Bi2BrF5 (Immm) was studied in r²SCAN shifted to the HSE06 gap with spin–orbit coupling, where its refractive index at long wavelengths equals 2.09, its electronic permittivity equals 4.36, its refractive index at 589 nm equals 2.19, its birefringence at long wavelengths equals 0.340, its birefringence at 589 nm equals 0.437 and its Abbe number equals 15.
CaCdSi2O6 (P-1) was studied in r²SCAN shifted to the HSE06 gap, where its refractive index at long wavelengths equals 1.67, its electronic permittivity equals 2.79, its refractive index at 589 nm equals 1.69, its birefringence at long wavelengths equals 0.017, its birefringence at 589 nm equals 0.019 and its Abbe number equals 60.
Within r²SCAN+rVV10 shifted to the HSE06 gap, Fr2PtI6 (Fm-3m) is found to have a refractive index at long wavelengths of 2.38, an electronic permittivity of 5.67, a refractive index at 589 nm of 3.07, an onset of direct absorption at 1 per μm of 1.87 eV, a computed onset above band gap of 0.63 eV and an onset of direct absorption at 10 per μm of 2.12 eV.
Within r²SCAN+rVV10 shifted to the HSE06 gap, C3H5N13O2 (C2/c) is found to have a refractive index at long wavelengths of 1.79, an electronic permittivity of 3.20, a refractive index at 589 nm of 1.83, a birefringence at long wavelengths of 0.242, a birefringence at 589 nm of 0.266 and a Abbe number of 26.
Within r²SCAN+U+rVV10 shifted to the HSE06 gap, Rb2ZnMnCl6 (Fm-3m) is found to have a refractive index at long wavelengths of 1.79, an electronic permittivity of 3.20, a refractive index at 589 nm of 1.82, a Abbe number of 35, an onset of direct absorption at 1 per μm of 4.74 eV and a computed onset above band gap of 1.28 eV.
C12H14Cl2N2Sn (P21/c) was studied in r²SCAN+rVV10 shifted to the HSE06 gap, where its refractive index at long wavelengths equals 1.80, its electronic permittivity equals 3.25, its refractive index at 589 nm equals 1.86, its birefringence at long wavelengths equals 0.209, its birefringence at 589 nm equals 0.231 and its Abbe number equals 20.
Within r²SCAN shifted to the HSE06 gap, NaErGeO4 (Pnma) is found to have a refractive index at long wavelengths of 1.72, an electronic permittivity of 2.96, a refractive index at 589 nm of 1.74, a birefringence at long wavelengths of 0.027, a birefringence at 589 nm of 0.028 and a Abbe number of 51.
SrCdGa4O8 (Imm2) was studied in r²SCAN shifted to the HSE06 gap, where its refractive index at long wavelengths equals 1.82, its electronic permittivity equals 3.31, its refractive index at 589 nm equals 1.85, its birefringence at long wavelengths equals 0.032, its birefringence at 589 nm equals 0.032 and its Abbe number equals 33.